Relaxed structures from a DFT study of randomly placed Cl atoms on Si sites in TiSi2 (Fddd); 2.9 per 100 lattice sites, or 4% of the Si sites

They can include metastable forms, forms that only their symmetry keeps from distorting, and reference structures, such as a clean host or a free molecule. Many lattices were held, and may come from another functional. Learned potentials proposed many of the starting structures, and made any amorphous part.

A periodic cell (6 Cl, 134 Si and 70 Ti atoms), relaxed in PBEsol with the lattice free:
210
Lattice="-4.7663 -12.2774 4.2634 4.7671 4.0955 12.8004 -11.9088 8.1831 4.266" pbc="T T T"
Si -1.194 -0.782 1.954
Si -1.178 -3.395 2.118
Si -3.568 0.629 2.105
Ti -3.551 -2.05 2.185
Ti -4.774 -8.21 4.239
Ti -0.024 -0.008 4.183
Si -2.38 -6.835 4.267
Si -4.766 -5.436 4.269
Ti -7.151 -4.09 4.276
Ti -2.391 -4.027 4.268
Si -4.876 -2.833 4.267
Si -7.154 -1.341 4.291
Cl -2.413 -1.347 4.292
Ti -4.707 -0.031 4.284
Si -7.176 1.312 4.252
Si -2.389 1.417 4.255
Si -9.521 2.759 4.272
Ti -7.132 4.075 4.289
Si -9.463 5.482 4.354
Si -4.905 2.691 4.453
Ti -1.228 -2.043 6.318
Ti -5.946 -10.243 6.358
Cl -8.37 -8.886 6.392
Si -3.57 -8.77 6.364
Si -10.814 -7.393 6.402
Si -5.873 -7.385 6.386
Ti -8.337 -6.209 6.403
Ti -3.57 -6.115 6.4
Si -10.708 -4.775 6.405
Si -5.967 -4.785 6.404
Si -1.197 -4.801 6.387
Si -8.341 -3.385 6.407
Si -3.606 -3.379 6.424
Ti -10.717 -2.041 6.406
Ti -5.95 -2.033 6.426
Si -13.08 -0.694 6.384
Si -8.351 -0.716 6.415
Si -10.717 0.707 6.402
Si -5.996 0.722 6.386
Si -1.196 0.739 6.386
Ti -13.106 2.05 6.387
Ti -8.338 2.042 6.409
Ti -3.559 2.022 6.429
Ti 1.203 2.021 6.379
Si -10.717 3.377 6.396
Si -1.218 3.371 6.387
Si -8.323 4.777 6.436
Si -3.575 4.79 6.4
Ti -5.954 6.129 6.414
Ti -10.738 6.209 6.396
Si -5.992 3.413 6.479
Si -3.719 -0.652 6.624
Si 0.086 -1.386 8.362
Si -4.797 -9.457 8.52
Ti -7.171 -8.191 8.467
Ti -2.392 -8.217 8.513
Si -4.757 -6.833 8.533
Si -11.872 -5.431 8.519
Si -7.155 -5.428 8.526
Si -2.384 -5.418 8.531
Ti -9.532 -4.089 8.544
Ti -4.775 -4.091 8.539
Ti -0.004 -4.083 8.523
Si -7.165 -2.762 8.543
Si -2.387 -2.787 8.52
Si -11.902 -2.747 8.541
Si -14.278 -1.284 8.494
Si -9.525 -1.342 8.539
Ti -11.911 -0.001 8.534
Ti -7.151 -0.007 8.546
Si -9.535 1.327 8.538
Si 0.021 1.318 8.503
Si -4.796 1.351 8.528
Si -11.912 2.734 8.524
Si 2.305 2.838 8.528
Ti -9.526 4.069 8.534
Ti -0.004 4.096 8.512
Si -11.814 5.335 8.528
Si -2.379 5.427 8.531
Si -9.517 6.815 8.492
Si -9.542 -6.851 8.564
Ti -14.311 -4.06 8.576
Si -4.819 -1.39 8.635
Ti -2.337 -0.01 8.614
Si -7.168 2.738 8.56
Si -2.378 2.759 8.562
Ti -4.756 4.091 8.559
Si -7.137 5.416 8.567
Si -3.588 -7.467 10.644
Si -12.994 -4.871 10.647
Cl -15.479 -3.337 10.638
Ti -13.134 -2.059 10.643
Ti 1.144 -2.003 10.638
Si 1.297 0.784 10.642
Si -10.807 7.407 10.578
Cl -8.389 8.866 10.589
Ti -5.961 -6.141 10.655
Ti -1.187 -6.129 10.652
Si -8.328 -4.811 10.662
Si -3.591 -4.804 10.66
Si -1.184 -3.492 10.656
Si -10.71 -3.377 10.692
Si -5.974 -3.393 10.666
Ti -8.343 -2.049 10.68
Ti -3.521 -2.014 10.699
Si -10.702 -0.699 10.656
Si -5.987 -0.69 10.703
Cl -1.199 -0.731 10.696
Si -13.088 0.731 10.666
Si -8.345 0.715 10.671
Si -3.675 0.781 10.669
Ti -10.725 2.048 10.667
Ti -1.179 1.973 10.677
Ti -5.959 2.054 10.678
Si -8.342 3.381 10.676
Si -3.567 3.393 10.687
Si 1.159 3.388 10.658
Si -10.694 4.776 10.675
Si -5.952 4.792 10.687
Si -1.202 4.794 10.657
Ti -3.564 6.136 10.675
Ti -8.345 6.215 10.662
Si -5.859 7.393 10.654
Ti -0.012 -0.013 12.743
Ti 2.385 4.137 12.74
Ti -9.507 8.185 12.732
Si -2.394 -6.817 12.753
Si -9.503 -5.439 12.783
Si -4.776 -5.425 12.79
Si 0.022 -5.442 12.759
Ti -11.95 -4.089 12.829
Ti -7.15 -4.094 12.808
Ti -2.39 -4.073 12.771
Si -9.529 -2.755 12.826
Si -4.804 -2.779 12.79
Si 0.009 -2.79 12.803
Si -14.301 -2.681 12.768
Si -7.148 -1.351 12.81
Si -11.877 -1.298 12.777
Ti -9.533 -0.006 12.803
Ti -4.763 -0.01 12.815
Si -11.903 1.336 12.801
Si -7.146 1.335 12.801
Si -2.41 1.346 12.821
Si 2.402 1.347 12.794
Si -9.526 2.744 12.794
Si -4.761 2.754 12.815
Si -0.004 2.763 12.819
Ti -7.148 4.072 12.808
Ti -2.369 4.094 12.813
Si -9.503 5.399 12.801
Si -4.744 5.421 12.811
Si -0.012 5.389 12.779
Si -7.123 6.72 12.811
Si -2.358 6.84 12.809
Ti -4.79 8.213 12.83
Cl -7.024 9.563 12.887
Si -2.534 -1.387 12.99
Si -1.208 -7.5 14.829
Ti -3.58 -6.148 14.895
Si -5.948 -4.81 14.946
Si -1.152 -4.773 14.853
Si -3.583 -3.382 14.925
Si 1.21 -3.365 14.922
Ti -1.178 -2.053 14.944
Ti -5.957 -2.048 14.948
Si -8.302 -0.682 14.911
Si 1.192 -0.708 14.923
Si -13.106 -0.575 14.903
Si -10.701 0.728 14.934
Si -5.952 0.729 14.937
Si -1.21 0.69 14.907
Ti -8.329 2.059 14.926
Ti -3.561 2.052 14.948
Si -10.699 3.39 14.913
Si -5.946 3.39 14.942
Si -8.321 4.808 14.937
Si -3.575 4.788 14.933
Ti -5.942 6.158 14.939
Si -3.527 7.44 14.932
Si -8.336 7.452 14.919
Ti -8.299 10.23 14.875
Si -8.337 -3.384 14.952
Ti -10.754 -2.063 14.979
Si -3.629 -0.669 15.008
Si -1.192 3.375 14.957
Ti -1.134 6.172 14.952
Si -5.762 8.833 15.141
Si -0.094 -6.831 16.86
Si -2.289 -5.425 16.887
Si -2.372 -2.753 17.04
Si -9.399 -1.247 17.044
Ti -11.882 -0.083 17.039
Si -9.539 6.85 17.046
Si -7.119 10.932 16.987
Ti -4.737 -4.108 17.12
Si -7.152 -2.753 17.061
Si -4.766 -1.353 17.096
Ti -7.126 0.011 17.067
Si -4.764 1.341 17.075
Si -9.505 1.353 17.059
Si -7.134 2.761 17.063
Ti -9.522 4.097 17.056
Ti -4.752 4.098 17.071
Si -7.137 5.434 17.068
Ti -7.15 8.182 17.075
Ti -8.339 -2.043 19.214
Si -10.65 -0.67 19.204
Si -8.322 0.736 19.212
Ti -10.694 2.074 19.154

A periodic cell (6 Cl, 134 Si and 70 Ti atoms), relaxed in PBEsol with the lattice free:
210
Lattice="-11.9081 -4.0945 0.0121 2.3742 -12.2868 8.5249 -2.3963 8.1943 12.7979" pbc="T T T"
Si -5.955 -3.393 2.122
Si -1.223 -3.365 2.142
Ti -8.34 -2.059 2.119
Ti -3.58 -2.05 2.129
Si -5.938 -0.7 2.1
Ti -10.737 -6.151 2.161
Si -8.396 -4.769 2.215
Si -10.736 -3.381 2.157
Si -1.189 -0.705 2.154
Si -7.094 -1.387 4.186
Ti -9.53 -8.197 4.328
Si -7.171 -6.85 4.29
Si -2.379 -6.858 4.297
Si -9.556 -5.436 4.314
Si -4.784 -5.439 4.261
Ti -11.91 -4.098 4.298
Ti -7.145 -4.092 4.276
Ti -2.401 -4.101 4.276
Si -4.758 -2.771 4.262
Si -0.015 -2.763 4.284
Si -9.528 -2.748 4.281
Si -11.882 -1.341 4.275
Si -2.385 -1.345 4.27
Ti -4.759 -0.01 4.263
Si -2.372 1.353 4.29
Si -0.067 -5.474 4.355
Si -8.191 -0.664 6.201
Si -8.352 -11.579 6.403
Ti -5.898 -10.283 6.401
Ti -10.725 -10.246 6.436
Si 1.191 -8.901 6.395
Si -3.589 -8.779 6.372
Si -10.74 -7.48 6.432
Si -5.973 -7.493 6.388
Si -1.186 -7.478 6.412
Ti -8.346 -6.158 6.41
Ti -3.585 -6.122 6.394
Si -10.727 -4.805 6.435
Si -5.959 -4.818 6.397
Si -1.218 -4.783 6.433
Si -8.323 -3.399 6.38
Si -3.581 -3.379 6.402
Ti -5.961 -2.039 6.376
Ti -1.2 -2.046 6.407
Si -3.561 -0.708 6.382
Si -5.916 0.715 6.397
Si -1.216 0.684 6.399
Si -10.727 0.753 6.391
Ti -3.567 2.112 6.396
Si -1.088 3.305 6.4
Si -8.392 -8.868 6.49
Ti -10.699 -2.039 6.457
Si -7.036 2.713 8.377
Si -9.534 -15.043 8.547
Si -7.176 -13.617 8.549
Si -2.373 -13.63 8.522
Ti -9.54 -12.28 8.546
Ti -4.738 -12.256 8.472
Ti -0.001 -12.285 8.54
Si -7.15 -10.931 8.522
Si -4.779 -9.486 8.543
Si 0.024 -9.515 8.513
Ti -2.387 -8.214 8.51
Si -0.009 -6.855 8.542
Si -4.787 -6.842 8.503
Si -2.397 -5.453 8.538
Si -7.16 -5.446 8.529
Ti -4.765 -4.104 8.53
Ti -9.533 -4.025 8.54
Si -7.047 -2.837 8.521
Si -2.383 -2.771 8.535
Si -4.741 -1.363 8.487
Cl -9.525 -1.34 8.479
Ti -7.194 -0.015 8.493
Ti -2.395 -0.013 8.539
Si -4.734 1.33 8.523
Si -9.527 1.417 8.523
Ti -4.736 4.098 8.459
Si -9.551 -9.539 8.576
Ti -7.148 -8.185 8.55
Si -9.535 -6.841 8.552
Si -11.918 -5.453 8.558
Ti -0.006 -4.098 8.55
Si -12.016 -2.839 8.553
Ti -11.879 -0.009 8.555
Si -2.363 2.769 8.568
Si -2.23 -10.904 8.702
Si -5.956 -11.592 10.637
Si -3.627 -7.522 10.584
Ti -1.192 -6.14 10.647
Ti -8.384 -2.043 10.562
Si -5.901 -0.672 10.557
Si -3.591 0.705 10.646
Ti -6.001 2.083 10.639
Si -5.858 4.865 10.647
Si -8.349 -12.993 10.664
Si -1.142 -11.612 10.724
Ti -8.346 -10.248 10.674
Ti -3.583 -10.24 10.665
Ti 1.185 -10.238 10.672
Si -10.719 -8.893 10.691
Si -5.978 -8.913 10.662
Si -1.18 -8.891 10.654
Si -8.358 -7.488 10.675
Si 1.174 -7.482 10.683
Ti -10.732 -6.154 10.682
Ti -5.971 -6.149 10.654
Si -8.352 -4.824 10.654
Si -3.579 -4.81 10.662
Si -10.738 -3.402 10.676
Si -5.942 -3.397 10.671
Si -1.207 -3.389 10.669
Ti -3.581 -2.049 10.652
Si -1.196 -0.724 10.677
Si -10.701 -0.61 10.721
Si -8.317 0.635 10.682
Si -13.094 0.721 10.721
Ti -10.657 2.066 10.706
Ti -1.18 2.07 10.729
Cl -8.335 3.378 10.681
Si -3.576 3.38 10.674
Ti -3.574 6.148 10.688
Si -2.537 -6.803 12.606
Si -7.025 -1.388 12.564
Si -2.383 -9.537 12.747
Ti -7.179 4.082 12.733
Ti -7.164 -12.272 12.771
Si -4.767 -10.952 12.778
Si -9.557 -10.936 12.812
Si -7.161 -9.52 12.792
Ti -9.538 -8.184 12.822
Ti -4.779 -8.18 12.762
Si -7.165 -6.853 12.791
Si -9.551 -5.429 12.8
Si -4.807 -5.421 12.803
Si -0.011 -5.39 12.784
Ti -7.159 -4.088 12.786
Ti -2.404 -4.106 12.809
Ti -11.934 -4.018 12.821
Si -9.465 -2.802 12.777
Si -4.743 -2.783 12.805
Si -0.018 -2.753 12.802
Si -2.394 -1.36 12.795
Ti -4.797 -0.019 12.775
Si -2.515 1.246 12.805
Si -7.122 1.301 12.791
Si -11.951 1.456 12.812
Si -4.794 2.761 12.791
Ti -11.915 4.11 12.829
Ti -2.353 4.055 12.835
Si -9.543 5.444 12.807
Si -4.766 5.445 12.819
Si -2.41 6.875 12.821
Ti -0.032 -8.171 12.855
Cl -12.005 -1.343 12.851
Ti -9.511 0.04 12.885
Si -9.646 2.758 12.999
Si -3.642 -8.952 14.845
Ti -5.969 -10.264 14.902
Si -8.331 -8.901 14.949
Si -10.735 -7.472 14.94
Si -5.971 -7.478 14.918
Cl -1.196 -7.447 14.908
Ti -8.346 -6.154 14.935
Ti -3.544 -6.177 14.911
Si -10.755 -4.812 14.927
Si -5.966 -4.811 14.937
Si -1.198 -4.682 14.927
Si -8.38 -3.513 14.89
Ti -10.744 -2.016 14.898
Ti -6.022 -2.007 14.883
Ti -1.214 -2.034 14.933
Cl -8.336 -0.703 14.921
Si -3.584 -0.719 14.922
Si -5.862 0.792 14.937
Ti -8.344 1.959 14.944
Ti -3.592 2.065 14.949
Si -5.991 3.395 14.918
Ti -10.772 -10.271 14.955
Si -3.602 -3.388 14.957
Si -1.245 0.708 14.955
Si -10.844 0.786 14.961
Si -13.272 -0.656 15.152
Si -7.278 -2.773 16.912
Si -4.756 -6.855 17.03
Si -2.381 -5.399 17.05
Si -4.799 -1.303 17.03
Ti -7.197 -0.033 17.006
Si -9.515 -9.494 17.079
Ti -7.126 -8.194 17.122
Si -9.566 -6.839 17.052
Si -11.933 -5.432 17.075
Si -7.173 -5.42 17.058
Ti -9.559 -4.066 17.051
Ti -4.817 -4.072 17.122
Ti -0.013 -4.109 17.067
Si -11.967 -2.772 17.069
Si -2.406 -2.751 17.076
Ti -2.413 -0.003 17.074
Si 0.111 -6.811 17.213
Si -9.699 -1.372 17.249
Si -10.738 -8.895 19.225
Si -8.442 -7.413 19.194
Ti -5.966 -6.161 19.181
Ti -10.743 -6.143 19.204
Si -8.444 -4.86 19.207
Si -3.509 -4.862 19.186
Si -1.207 -3.375 19.2
Cl -5.968 -3.316 19.213
Ti -3.645 -2.076 19.194

A periodic cell (6 Cl, 134 Si and 70 Ti atoms), relaxed in PBEsol with the lattice free:
210
Lattice="-11.899 -0.0061 -4.2706 -2.3867 -12.2898 8.543 -2.3728 8.1837 12.8044" pbc="T T T"
Ti -10.703 -2.039 -2.134
Si -8.304 -0.735 -2.142
Si -10.609 0.662 -1.993
Si -11.892 -5.442 -0.002
Si -11.911 -2.772 -0.023
Si -7.116 -2.776 -0.027
Si -9.508 -1.369 0.008
Si -4.763 -1.387 -0.001
Ti -11.908 -0.015 0.016
Ti -7.124 0.045 -0.009
Ti -2.342 0.031 -0.013
Ti -9.494 -4.115 0.057
Si -9.593 1.282 0.056
Si -13.196 -7.499 1.967
Si -13.104 -4.82 2.112
Cl -8.303 -4.829 2.115
Si -10.81 -3.331 2.134
Si -5.848 -3.307 2.135
Ti -13.085 -2.051 2.127
Ti -8.324 -2.125 2.133
Ti -3.566 -2.048 2.138
Si -10.712 -0.722 2.143
Si -5.947 -0.704 2.134
Si -1.187 -0.75 2.137
Si -8.375 0.627 2.109
Si -13.083 0.707 2.147
Ti -5.94 2.057 2.077
Si -13.09 3.381 2.144
Ti -10.698 -6.137 2.178
Si -3.559 0.71 2.177
Ti -10.72 2.047 2.164
Si -7.277 1.396 4.095
Si -4.765 -5.424 4.243
Ti -7.166 -4.115 4.208
Si -7.162 -1.339 4.241
Si -11.808 -9.579 4.282
Ti -9.586 -8.133 4.259
Cl -11.904 -6.874 4.275
Si -7.147 -6.89 4.281
Ti -11.896 -4.185 4.28
Ti -2.382 -4.104 4.258
Si -9.538 -2.767 4.288
Si -4.747 -2.749 4.296
Si -11.9 -1.349 4.278
Si -2.37 -1.345 4.252
Ti -9.519 -0.005 4.268
Ti -4.791 0.017 4.324
Si -11.908 1.312 4.289
Si -2.373 1.338 4.285
Si -4.803 2.759 4.317
Ti -11.907 4.082 4.284
Ti -7.138 4.086 4.299
Si -9.521 -5.367 4.434
Si -9.599 2.713 4.371
Si -8.197 -8.876 6.236
Si -3.494 -8.902 6.205
Si -8.328 -11.567 6.374
Ti -5.927 -10.207 6.425
Si -13.08 -8.956 6.432
Si -5.92 -7.417 6.399
Ti -13.063 -6.174 6.357
Ti -3.565 -6.165 6.392
Si -5.953 -4.808 6.387
Si -13.081 -3.398 6.404
Si -8.311 -3.396 6.409
Si -3.561 -3.397 6.406
Ti -10.708 -2.064 6.415
Ti -5.947 -1.98 6.404
Si -8.419 -0.797 6.413
Si -3.472 -0.78 6.403
Si -13.079 -0.729 6.416
Si -10.71 0.696 6.411
Cl -5.949 0.723 6.423
Ti -13.079 2.038 6.414
Ti -8.268 1.997 6.406
Ti -3.612 2.009 6.432
Si -10.735 3.401 6.435
Si -5.959 3.51 6.425
Si -13.097 4.802 6.412
Si -8.35 4.804 6.402
Ti -10.719 6.134 6.407
Ti -10.679 -10.214 6.49
Ti -8.314 -6.172 6.455
Si -10.724 -4.807 6.486
Si -10.586 -7.476 6.584
Si -7.117 -11.123 8.528
Cl -2.385 -11.039 8.516
Si -14.305 -9.532 8.547
Cl -4.758 -9.477 8.54
Ti -7.119 -8.243 8.547
Ti -2.376 -8.182 8.521
Si -14.281 -6.867 8.52
Si -4.751 -6.742 8.543
Si -2.465 -5.343 8.548
Ti -14.272 -4.116 8.532
Ti -4.76 -4.082 8.536
Si -7.12 -2.752 8.534
Si -2.368 -2.747 8.54
Si -14.267 -1.367 8.535
Ti -11.889 -0.012 8.539
Ti -7.105 0.01 8.482
Si -9.507 1.335 8.523
Si -11.895 2.737 8.545
Si -7.123 2.773 8.542
Si -2.351 2.774 8.538
Ti -14.27 4.054 8.543
Ti -9.52 4.092 8.527
Ti -4.751 4.077 8.535
Si -11.888 5.41 8.544
Si -7.141 5.422 8.521
Si -2.377 5.429 8.542
Si -14.279 6.696 8.531
Si -9.517 6.837 8.529
Cl -9.514 -9.535 8.599
Ti -11.863 -8.258 8.585
Si -9.484 -6.73 8.61
Si -11.926 -5.449 8.57
Si -7.128 -5.398 8.563
Ti -9.507 -4.09 8.563
Si -11.902 -2.778 8.551
Si -9.533 -1.353 8.559
Si -4.735 -1.343 8.56
Ti -2.375 0.002 8.555
Si -14.256 1.329 8.55
Si -4.603 1.384 8.725
Ti -3.57 -10.245 10.617
Si -8.315 0.693 10.648
Si -8.285 3.417 10.602
Si -13.139 -7.455 10.672
Si -3.562 -7.455 10.677
Si -8.34 -7.448 10.703
Ti -10.721 -6.166 10.695
Ti -5.949 -6.174 10.68
Si -13.104 -4.803 10.686
Si -8.332 -4.811 10.693
Si -3.593 -4.799 10.693
Si -10.72 -3.398 10.683
Si -5.95 -3.387 10.676
Ti -13.095 -2.054 10.681
Ti -8.327 -2.059 10.66
Ti -3.561 -2.053 10.674
Si -10.711 -0.717 10.669
Si -5.944 -0.714 10.657
Si -13.081 0.701 10.664
Si -3.516 0.661 10.743
Ti -10.704 2.032 10.653
Ti -5.949 2.042 10.683
Si -13.067 3.384 10.69
Si -3.563 3.385 10.671
Si -10.704 4.791 10.676
Si -5.939 4.798 10.657
Ti -8.323 6.133 10.658
Ti -3.576 6.152 10.671
Si -5.966 7.444 10.67
Si -6.071 -8.887 10.846
Si -10.899 -8.838 10.895
Si -9.365 2.699 12.621
Ti -4.753 -8.192 12.834
Si -11.919 -6.861 12.817
Si -7.135 -6.858 12.828
Si -14.286 -5.441 12.81
Si -9.533 -5.439 12.817
Si -4.768 -5.441 12.815
Ti -11.914 -4.105 12.816
Ti -7.142 -4.105 12.804
Si -14.292 -2.779 12.815
Si -9.525 -2.76 12.79
Si -4.752 -2.773 12.795
Si -11.89 -1.35 12.796
Si -7.141 -1.36 12.772
Ti -14.273 -0.013 12.774
Ti -9.524 0.007 12.792
Ti -4.764 -0.018 12.808
Si -11.904 1.297 12.801
Si -7.117 1.305 12.809
Si -4.749 2.737 12.797
Ti -7.132 4.075 12.786
Si -4.76 5.396 12.8
Ti -3.578 -6.15 14.942
Ti -8.345 -6.136 14.944
Si -15.481 -4.867 14.92
Si -10.728 -4.82 14.937
Si -5.963 -4.806 14.933
Si -8.358 -3.41 14.908
Si -3.572 -3.387 14.924
Ti -10.727 -2.079 14.926
Ti -5.959 -2.053 14.893
Si -13.089 -0.75 14.904
Si -8.316 -0.718 14.888
Si -3.554 -0.698 14.911
Si -10.715 0.581 14.941
Si -5.947 0.691 14.916
Ti -8.376 2.071 14.925
Ti -3.558 2.05 14.923
Si -5.938 3.375 14.921
Si -3.567 4.794 14.928
Si -5.949 -7.478 14.957
Si -13.113 -3.402 14.953
Ti -15.51 -2.051 14.987
Ti -4.757 -4.109 17.044
Si -7.185 -2.736 16.989
Si -9.478 -1.371 17.003
Si -4.725 -1.387 16.998
Ti -7.156 -0.001 17.022
Si -4.791 1.352 17.003
Si -7.144 -5.444 17.07
Ti -14.346 -4.084 17.09
Ti -9.532 -4.106 17.065
Si -11.902 -2.786 17.08
Si -6.083 -3.425 19.009
